Calculated properties

Crystal  System  Theory  Remark  Result
SiMe3(OH) adsorbed on amorphous SiO2 with 4.1 OH per nm²  molecularly adsorbed at 0.69 per nm²  ωB97M-V//r2SCAN+rVV10  the same calculation in r2SCAN+rVV10 missed its lab check; one small patch, and a learned potential made the glass; the surface is metastable, as it has a lower form  adsorption energy (negative if bound) -1.11 eV
HfCl4 on GaN(10-10) (F on every top Ga, H on every top N, one each)  molecularly adsorbed at 1.01 per nm²  ωB97M-V//r2SCAN+rVV10  not checked against measurements; at best metastable, as a reacted form is lower in r2SCAN+rVV10  adsorption energy (negative if bound) -1.78 eV
adsorbed TiBr4 on the Si-terminated (111) surface of C54-phase TiSi2 at a preadsorbed Si coverage of 8.8 atoms nm⁻²  A = 1.36 nm²  r2SCAN+rVV10//rev-vdW-DF2  the same calculation in rev-vdW-DF2 missed its lab check on clean surfaces  adsorption energy (negative if bound) -0.68 eV
N2 adsorbed at the bare (100) face of cubic TaN, distorted  molecularly adsorbed at 0.65 per nm²  r2SCAN+rVV10  this method missed its lab check; the thin slab distorts; the surface is metastable, as it has a lower form  adsorption energy (negative if bound) -0.69 eV
adsorbed I atom on Ru(0001)  -  RPBE//rev-vdW-DF2  the same calculation in rev-vdW-DF2 missed its lab check  adsorption energy (negative if bound) -2.98 eV; formation energy (against HI(g) and H2(g)) -1.94 eV
SiMe3F adsorbed on a free monolayer of MoS2  coverage 0.72 per nm², intact  HSE06-D3//r2SCAN+rVV10  not checked against measurements  adsorption energy (negative if bound) -0.49 eV
HCl on Al/Sc-terminated Al3Sc(111) in the presence of preadsorbed chlorine (8.6 × 10¹⁴ atoms/cm²)  A = 1.16 nm²  r2SCAN+rVV10//rev-vdW-DF2  the same calculation in rev-vdW-DF2 missed its lab check on clean surfaces  adsorption energy (negative if bound) -0.22 eV
H2O on a fluorinated bixbyite Y2O3(111) slab with 9.3 surface F per nm²  molecularly adsorbed at 0.52 per nm²  ωB97M-V//r2SCAN+rVV10  not checked against measurements; one of several forms of this termination  adsorption energy (negative if bound) -0.87 eV
EtSH adsorbed on bare Si(100), with buckled dimers (p(2×2))  coverage 0.85 per nm², intact  RPA+rSE@PBEsol//r2SCAN+rVV10  the same calculation in CCSD(T)-corrected RPA+rSE missed its lab check; at best metastable, as a reacted form is lower in r2SCAN+rVV10  adsorption energy (negative if bound) -1.27 eV
CH4 on chlorinated monoclinic HfO2(-111) with 2.3 terminal and 6.9 bridging Cl per nm²  molecularly adsorbed at 0.76 per nm²  RPBE-D3//r2SCAN+rVV10  not checked against measurements  adsorption energy (negative if bound) -0.17 eV
iPrOH adsorbed on bare α-MoO3(010)  molecularly adsorbed at 0.77 per nm²  RPBE-D3//r2SCAN+rVV10  -  adsorption energy (negative if bound) -0.34 eV
CH3NCH2 on Ni/Si-terminated NiSi(111)  -  optB88-vdW//rev-vdW-DF2  the same calculation in rev-vdW-DF2 missed its lab check  adsorption energy (negative if bound) -2.41 eV; formation energy (against CH4(g), NH3(g) and H2(g)) 0.64 eV
adsorbed CH3CHCHC(CH3)O on Al-terminated RuAl(100)  -  optB88-vdW//rev-vdW-DF2  the same calculation in rev-vdW-DF2 missed its lab check  adsorption energy (negative if bound) -2.83 eV; formation energy (against CH4(g), H2O(g) and H2(g)) 2.48 eV
SiH3N(C(CH3)(NCH3))(CH3) adsorbed on Si-terminated IrSi(011) (axes b < a < c)  -  optB88-vdW//rev-vdW-DF2  the same calculation in rev-vdW-DF2 missed its lab check; some starts fell apart, so it may be short-lived  adsorption energy (negative if bound) -1.81 eV; formation energy (against CH4(g), NH3(g), SiH4(g) and H2(g)) 2.37 eV
MoO2Br2 on CH3-precovered Mo(110) (7.1 CH3/nm²)  A = 1.12 nm²  rev-vdW-DF2  this method missed its lab check on clean surfaces  adsorption energy (negative if bound) -3.08 eV
H2S on Ge(100)-(2×1) bearing an OH–H pair on every dimer in the same-side (non-alternating) arrangement along the row  molecularly adsorbed at 0.78 per nm²  r2SCAN+rVV10  not checked against measurements  adsorption energy (negative if bound) -0.46 eV
EtOH adsorbed on fluorinated wurtzite ZnO(10-10), with 11.9 F per nm²  molecularly adsorbed at 0.75 per nm²  RPBE-D3//r2SCAN+rVV10  not checked against measurements; the surface is metastable, as it has a lower form  adsorption energy (negative if bound) -0.89 eV
adsorbed CH3Cl on Al-terminated Al3Ta(110)  -  rev-vdW-DF2  this method missed its lab check  adsorption energy (negative if bound) -0.35 eV; formation energy (against CH4(g), HCl(g) and H2(g)) 0.50 eV
TiF4 adsorbed on bare Cu(111)  coverage 1.14 per nm², intact  r2SCAN+rVV10  this method missed its lab check  adsorption energy (negative if bound) -0.39 eV
Al(N(CH3)2)2(Me-amd)(ads) on IrAl(110) (Al/Ir termination)  Me-amd: N,N'-dimethylacetamidinate  r2SCAN+rVV10//rev-vdW-DF2  the same calculation in rev-vdW-DF2 missed its lab check  adsorption energy (negative if bound) -3.13 eV; formation energy (against Al(s), CH4(g), NH3(g) and H2(g)) 4.64 eV
MoO2Cl2 adsorbed on hydroxylated monoclinic ZrO2(-111), with 4.5 bridging OH per nm²  coverage 0.75 per nm², intact  HSE06-D3//r2SCAN+rVV10  not checked against measurements; a bond of the surface opens  adsorption energy (negative if bound) -2.87 eV
OH on O-precovered W(110) (half monolayer, threefold hollows, 2×1 periodicity)  molecularly adsorbed at 0.88 per nm²  RPA@PBEsol//r2SCAN+rVV10  not checked against measurements  adsorption energy (negative if bound) -3.88 eV
cyclo-[CH(SiH3)CHCHCHCH] on Si-terminated TaSi2(10-12)  -  optB88-vdW//rev-vdW-DF2  the same calculation in rev-vdW-DF2 missed its lab check; an adsorbed state has a lower form, perhaps behind a barrier; some starts fell apart, so it may be short-lived  adsorption energy (negative if bound) -1.11 eV; formation energy (against SiH4(g), CH4(g) and H2(g)) 4.86 eV
aniline adsorbed on Si0.5Ge0.5(100)-(2×1), with one H on each dimer atom  coverage 0.82 per nm², intact  RPA@PBEsol//r2SCAN+rVV10  not checked against measurements; one random arrangement of the alloy  adsorption energy (negative if bound) -0.35 eV
SiF3N(CH3)2 surface species on an MoSi2(112) slab (tetragonal, Si-terminated)  -  RPBE//rev-vdW-DF2  the same calculation in rev-vdW-DF2 missed its lab check  adsorption energy (negative if bound) 0.20 eV; formation energy (against CH4(g), NH3(g), SiH4(g), HF(g) and H2(g)) -1.44 eV
TiF4 adsorbed at the Al-terminated γ-TiAl(110) surface  -  RPBE//rev-vdW-DF2  the same calculation in rev-vdW-DF2 missed its lab check  adsorption energy (negative if bound) -1.49 eV; formation energy (against Ti(s), HF(g) and H2(g)) -7.18 eV
CF2 adsorbed on AlN(0001), with NH2 on three in four of the top Al atoms and NH3 on the rest  coverage 1.00 per nm², intact  r2SCAN+rVV10  not checked against measurements; the slab has an unscreened polarization field; at best metastable, as a reacted form is lower in r2SCAN+rVV10  adsorption energy (negative if bound) -0.30 eV
Al(CH3)F2 adsorbed on Al/Co-terminated CoAl(110)  -  rev-vdW-DF2  this method missed its lab check; some starts fell apart, so it may be short-lived  adsorption energy (negative if bound) -1.67 eV; formation energy (against Al(s), CH4(g), HF(g) and H2(g)) -3.73 eV
Al(N(CH3)2)F2/NiAl(110) (Al/Ni-terminated)  -  rev-vdW-DF2  this method missed its lab check  adsorption energy (negative if bound) -2.29 eV; formation energy (against Al(s), CH4(g), NH3(g), HF(g) and H2(g)) -3.28 eV
SiHMe3 adsorbed on 4H-SiC(0001), with one OH on each top Si atom  molecularly adsorbed at 1.02 per nm²  ωB97M-V//r2SCAN+rVV10  not checked against measurements; an idealized termination  adsorption energy (negative if bound) -0.38 eV
AlMe2Cl adsorbed on fluorinated bixbyite In2O3(111), with 10.1 F per nm²  coverage 0.56 per nm², intact  r2SCAN+rVV10  not checked against measurements; one of several forms of this termination; counts from the monomer, though the vapour can be largely dimers; a bond of the surface opens  adsorption energy (negative if bound) -2.51 eV
adsorbed SiCl3F on Si-terminated NbSi2(10-12)  -  r2SCAN+rVV10//rev-vdW-DF2  the same calculation in rev-vdW-DF2 missed its lab check  adsorption energy (negative if bound) -0.40 eV; formation energy (against HF(g), SiH4(g), HCl(g) and H2(g)) -4.26 eV